Within MS1, a neutral Sn-on-Ca antisite (site 1 of 4) in Ca7Sn2GeN2 [Cmmm] (24-atom cell) is found to have an electronic density of states near the Fermi level (within about 0.4 eV) of 0.207 states/eV per atom.